zinc blende ZnSe [F-43m, No. 216], uniaxial [001] strain of +3% by r2SCAN meta-GGA -> strain energy 3.359 meV/atom, uniaxial tensile stress (negative in compression) 1.636 GPa
4H-tin disulfide, +1.5% shear deformation between [1-100] and [11-20] by optB88-vdW -> strain energy 0.707 meV/atom, shear stress τ 0.641 GPa
Sc4HfTiIr6 [C2/m], +1% biaxial strain in the (100) plane, other dimensions held by PET-OMat-S (machine-learned potential) -> strain energy 4.051 meV/atom, ⟨σ∥⟩ (tension positive) 3.778 GPa
Sc3Pd2Ni [P4/mmm], -2% uniaxial strain along [110] by DFT-LDA (remark: doubtful) -> strain energy 2.492 meV/atom
ordered Hf0.2Zr0.8Se2 [P-3m1, No. 164], under uniaxial strain of +3% in the [11-20] direction, other dimensions fixed by r2SCAN+rVV10 -> strain energy 8.137 meV/atom, uniaxial tensile stress (negative in compression) 3.311 GPa
rock salt calcium oxide [Fm-3m, No. 225], under uniaxial strain of +1.6% in the [110] direction, other dimensions fixed by r2SCAN meta-GGA -> strain energy 2.405 meV/atom, uniaxial tensile stress (negative in compression) 3.442 GPa
InAlBP3 [Cm, No. 8], uniaxial [010] strain of +2.4% by WC -> strain energy 4.123 meV/atom, uniaxial tensile stress (negative in compression) 3.042 GPa
IrSbP [P21/c], -3% biaxial strain in the (001) plane by DFT (PBEsol) -> strain energy 41.42 meV/atom, ⟨σ∥⟩ (tension positive) -12.48 GPa